Formula	Space group	Case	Method	Remark	Result
tetragonal Y2PdAg	P4/mmm	+2% biaxial strain in (110), no Poisson relaxation	HSE06 hybrid DFT	doubtful	mean carrier speed at the Fermi energy 6.556 10⁵ m/s; E_strained − E_unstrained 9.622 meV/atom
tetragonal Y2NiMg	P4/mmm	-	r2SCAN meta-GGA	doubtful	mean carrier speed at the Fermi energy 4.173 10⁵ m/s
tetragonal Y2CuIn	P4/mmm	-	BEEF-vdW	doubtful	mean carrier speed at the Fermi energy 2.803 10⁵ m/s
ScZrRuAu	P4mm	on the lattice of ScZrRuRh	HSE06 hybrid DFT	doubtful	mean carrier speed at the Fermi energy 5.518 10⁵ m/s
TiIr	Pm-3m	-	r2SCAN+rVV10	doubtful	mean carrier speed at the Fermi energy 3.034 10⁵ m/s
InZn2Sn	Fm-3m	-	AM05	doubtful	mean carrier speed at the Fermi energy 9.956 10⁵ m/s
L12 Ni3Ge	-	(111) in-plane biaxial strain of -4.5%	DFT-LDA	-	mean carrier speed at the Fermi energy 1.718 10⁵ m/s; E_strained − E_unstrained 75.13 meV/atom; mean in-plane stress σ_∥ (positive = tensile) -28.05 GPa
MgSn	P-6m2	on the lattice of InSn	PBEsol+SOC	doubtful	mean carrier speed at the Fermi energy 11.94 10⁵ m/s